- triclinic Se2S (P1), -1.2% isotropic strain within the (001) plane: TASK (remark: doubtful) hole mass (harmonic mean over directions) 2.158 m_e
- A-type yttrium oxide, -3.6% axial strain along [1-100] at fixed cross-section: r²SCAN hole mass (harmonic mean over directions) 0.920 m_e, energy relative to the unstrained cell 15.84 meV/atom, uniaxial stress, positive in tension -10.30 GPa
- monoclinic NaAgTa2N4 (C2), chemically ordered, C2: r²SCAN (remark: doubtful) hole mass (harmonic mean over directions) 1.821 m_e
- orthorhombic WMo3S6Se2 (Imm2), P = 0.5 GPa: r2SCAN+D3(BJ) hole mass (harmonic mean over directions) 0.738 m_e
- C6H6N2OTe2 (P21): revTPSS hole mass (harmonic mean over directions) 1.771 m_e
- LuTaO4 (Cmc21), +3% uniaxial strain along [001], other dimensions held: LAK hole mass (harmonic mean over directions) 2.130 m_e
- triclinic C14H12O8S4 (P-1), +1.2% [100] uniaxial strain: r2SCAN+D3(BJ) hole mass (harmonic mean over directions) 2.203 m_e, energy relative to the unstrained cell 0.024 meV/atom, uniaxial stress, positive in tension 0.196 GPa
- tetragonal Ca2CrO3I (P4/nmm): rVV10 hole mass (harmonic mean over directions) 3.030 m_e, largest spin moment on one atom 2.686 μB, magnetocrystalline anisotropy (positive for an easy axis) 0.001 meV/atom, magnetocrystalline anisotropy per volume (positive for an easy axis) 0.009 MJ/m³, orbital moment of the most magnetic element -0.030 μB, shear modulus (Hill average) 32.36 GPa
- CHN5O3 (Cc), -0.8% uniaxial strain along [001]: HSE06+D3 (remark: doubtful) hole mass (harmonic mean over directions) 4.742 m_e
- C10H10F6IN2P (C2/m): rVV10 (remark: doubtful) hole mass (harmonic mean over directions) 1.611 m_e
- triclinic C23H12F3NO6Se4 (P-1), constrained to the C23H12F3NO6S4 lattice: MS-B86bl hole mass (harmonic mean over directions) 3.103 m_e
- cubic Cs2SiH6 (Fm-3m), -2% [001] uniaxial strain: GGA-PBEsol hole mass (harmonic mean over directions) 1.626 m_e, energy relative to the unstrained cell 0.711 meV/atom, uniaxial stress, positive in tension -0.464 GPa
- monoclinic Mg2Cu4SiGeS6Se2 (Cm), P = 15 GPa: LAK hole mass (harmonic mean over directions) 0.655 m_e
- triclinic Li2BeSiTe4 (P1): r²SCAN hole mass (harmonic mean over directions) 0.649 m_e
- monoclinic SnSeO5 (C2/c), P = 1.5 GPa: r²SCAN (remark: doubtful) hole mass (harmonic mean over directions) 2.986 m_e
- monoclinic Li2Ga2SiS6 (Cc): LMBJ (remark: doubtful) hole mass (harmonic mean over directions) 1.180 m_e